the study of adsorption in HSE06 (starting from r²SCAN+rVV10's structures) run on ordered In0.75Al0.25Sb in #215, (100) surface finished: adsorption energy of O by HSE06 = 0.33 eV, adsorption energy of S by HSE06 = 0.02 eV, adsorption energy of O less that of S by HSE06 = 0.31 eV